At the GGA-PBE level, a neutral Ga-on-P antisite (site 4 of 5) in ordered Ga<sub>0.2</sub>Al<sub>0.8</sub>P (#8) (30-atom cell) shows a calculated max. energy gap near E<sub>F</sub> of 0.554 eV and a calculated energy gap between occupied and unoccupied states of 0.000 eV.

According to HSE06@PBE, a neutral Ge-on-Si antisite (site 7 of 11) in GeSi<sub>11</sub> (#8) (36-atom cell) has a calculated max. energy gap near E<sub>F</sub> of 1.160 eV and a calculated energy gap between occupied and unoccupied states of 1.160 eV.

At the r2SCANh level, N substituting for C (site 1 of 6) in SnSi5C6 (P3m1) (4.17% N) shows a calculated max. energy gap near E<sub>F</sub> of 1.296 eV and a calculated energy gap between occupied and unoccupied states of 0.000 eV.

At the HSE06 hybrid DFT level, Se substituting for Sb (site 3 of 4) in Al3AsSb2 (P3m1) (1 in 12) shows a calculated max. energy gap near E<sub>F</sub> of 1.110 eV and a calculated energy gap between occupied and unoccupied states of 0.000 eV.

At the HSE06@PBE level, Sn3GeO8 (Cmmm) shows a calculated max. energy gap near E<sub>F</sub> of 2.768 eV and a calculated energy gap between occupied and unoccupied states of 2.768 eV.

According to HSE03, a neutral vacant Cl site in hexagonal perovskite rubidium nickel chloride (30-atom cell) has a calculated max. energy gap near E<sub>F</sub> of 1.837 eV, a calculated energy gap between occupied and unoccupied states of 1.257 eV, a net spin magnetic moment per cell of 11 μB and a maximum site-projected spin moment of 1.645 μB.

According to RPBE, InAl5P6 (P3m1) has a calculated max. energy gap near E<sub>F</sub> of 1.168 eV and a calculated energy gap between occupied and unoccupied states of 1.168 eV.

According to GGA-PBE, a substitutional Cl impurity at the S site in wurtzite cadmium sulfide (1 in 18) has a calculated max. energy gap near E<sub>F</sub> of 1.026 eV and a calculated energy gap between occupied and unoccupied states of 0.000 eV. When undoped CdS (wurtzite, P63mc) is measured, the band gap is 2.5 eV (bulk).

At the r2SCAN meta-GGA level, a neutral In-on-Al antisite in InB<sub>5</sub>Al<sub>2</sub>N<sub>8</sub> (#119) (32-atom cell) shows a calculated max. energy gap near E<sub>F</sub> of 3.153 eV and a calculated energy gap between occupied and unoccupied states of 3.153 eV.

According to DFT-LDA, a substitutional Cd impurity at the Cu site in Cu<sub>2</sub>ZnGeTe<sub>4</sub> (#121) (1 in 8) has a calculated max. energy gap near E<sub>F</sub> of 0.256 eV and a calculated energy gap between occupied and unoccupied states of 0.000 eV.

At the HSE06 hybrid DFT level, a neutral vacant Ru site (next to 2 Ge, 6 Ru and 5 Si) in ordered RuGe<sub>0.25</sub>Si<sub>0.75</sub> (#146) (32-atom cell) shows a calculated max. energy gap near E<sub>F</sub> of 0.512 eV and a calculated energy gap between occupied and unoccupied states of 0.000 eV.

According to GGA-PBE, a substitutional Sn impurity at the In site in InAlGaBP<sub>4</sub> (#6) (1 in 4) (remark: doubtful) has a calculated max. energy gap near E<sub>F</sub> of 0.360 eV.